{"compound": "the reaction Ti(CH3CH(CH3)O)3N* → Ti(CH3CH(CH3)O)3* + N* on N/Ti-terminated TiN(100)", "method": "r2SCAN+rVV10//rev-vdW-DF2", "remark": "this method puts whole depositions too far uphill", "reaction energy for separately adsorbed reactants and products [eV]": 2.79}
{"compound": "CaF2-type PtAl₂(110) with a single adsorbed H atom per supercell", "system": "slab cell with in-plane area A = 148 Å^2", "method": "DFT-r2SCAN", "average interfacial Al-H bond length (added atoms to substrate) [angstrom]": 1.79}
{"compound": "tetragonal Al₄Ca", "space_group": "I4/mmm, tetragonal", "system": "complex of one Ca atom on an Al site and one Al vacancy", "method": "RPBE + transition-state theory with r2SCAN vibrations", "remark": "the same calculation in r2SCAN missed its lab check on diffusion in compounds", "lg D of the migrating defect in the [001] direction (c axis), D in cm² s⁻¹, 300 °C": -17.7}
{"compound": "alpha-quartz GeO₂", "system": "point defect F_O, charge 0, spin 1/2, about C1 symmetry, nucleus: F with 1 Ge at 1.74 Å, part of the defect, 2.49 Å from the atom with the most spin", "method": "DFT-HSE06", "remark": "this charge is never the stable one; in a test radical the isotropic part was over 25% off the all-electron value", "smallest-magnitude principal value of the ¹⁹F hyperfine tensor [MHz]": 607, "intermediate-magnitude principal value of the ¹⁹F hyperfine tensor [MHz]": 608, "¹⁹F principal hyperfine coupling constant (largest in magnitude) [MHz]": 935, "core spin-polarization component of the ¹⁹F isotropic HFCC [MHz]": -62.2}
{"compound": "a single Ru adatom on Ru(0001) with Al in a quarter of its top layer", "method": "transition-state theory on PBEsol", "remark": "not checked against measurements; functionals disagree on its spin; the added element's arrangement is assumed", "adatom hop rate per path along the easy diffusion direction at 25 °C [s⁻¹]": 0.27, "adatom hop rate per path along the easy diffusion direction at 100 °C [s⁻¹]": 120, "adatom hop rate per path along the easy diffusion direction at 250 °C [s⁻¹]": 120000, "adatom hop rate per path along the easy diffusion direction at 400 °C [s⁻¹]": 5.3e+06}
{"compound": "the reaction WH2Cp2* → WHCp2* + H* on W(110)", "method": "rev-vdW-DF2", "remark": "this method puts whole depositions too far uphill", "reaction energy for separately adsorbed reactants and products [eV]": -0.16}
{"compound": "hydrolytic Si–N scission by the acid H₃O⁺(aq) in a SiF₃-NH₂ cluster representing silicon nitride", "system": "associative pathway, 3 additional explicit waters, etchant concentration 1 mol/L", "method": "LC-ωPBE-D3(BJ)/SMD//B3LYP-D4", "remark": "this method missed its lab check; probably too high, as the hydronium must stay beside the bond; ωB97M-V's Si-N barriers are far below those from measured etch rates", "largest free energy barrier at 25 °C measured from the reactants or any preceding on- or off-pathway minimum [kJ mol⁻¹]": 66.2, "common logarithm of the transition-state theory (TST) rate per bond per second in 1 molar etchant at 25 °C": 1.2}
{"compound": "amorphous InGaZnO4", "system": "reaction In-O + H2O → In-OH + H-O of one molecule with one In-O bond, at one 2.12 Å bond picked for a low transition state, with the attacked In bonded to 6 O, and the leaving O to 1 Zn and 2 In at angles of 116° and 138° to the bond", "method": "transition-state theory on r2SCAN+rVV10", "remark": "not checked against measurements; a learned potential made the glass; other bonds change too; includes the molecule's move from another atom, where it may react more easily; the attacked bond doesn't fully break; no tunnelling or back reaction", "base-10 logarithm of the ZPE-inclusive rate prefactor in s⁻¹ at 25 °C": 14.1, "base-10 logarithm of the ZPE-inclusive rate prefactor in s⁻¹ at 400 °C": 13.4, "base-10 logarithm of the ZPE-inclusive rate prefactor in s⁻¹ at 900 °C": 13.2}
{"compound": "AlH(CH₃)₂Cl* dissociation to AlH(CH₃)Cl* + CH₃* on Al₃Ta(110)-Al", "method": "rev-vdW-DF2", "remark": "this method puts whole depositions too far uphill", "reaction energy for separately adsorbed reactants and products [eV]": -0.33}
{"compound": "WF₆/Co(0001), clean surface", "system": "molecular adsorption, coverage 1.19 nm⁻²", "method": "r2SCAN+rVV10", "remark": "partly dissociated, with a bond stretched by over 18%", "shortest bond from adsorbate W to surface Co [angstrom]": 2.34, "shortest bond from adsorbate F to surface Co [angstrom]": 2.09, "maximum change in W–F bond length upon adsorption [angstrom]": 0.384}
{"compound": "V_O in a-Ga-Zn-O (Ga:Zn = 1:5)", "system": "sample #3, 150 atoms", "method": "HSE06 + transition-state theory with r2SCAN prefactors", "remark": "a learned potential made the glass; not checked against measurements", "activation energy of diffusion for the defect in the +2 charge state, 100–400 °C [eV]": 1.78, "log10 of the frequency factor D_0 for diffusion in cm²/s, charge +2, 100–400 °C": -1.9}
{"compound": "the gas-phase dissociative electron attachment e⁻ + WHCl → WH + Cl⁻", "method": "r2SCAN-D4//ωB97X-D3(BJ)", "remark": "not checked against measurements", "thermochemical onset at 0 K [eV]": 0.83}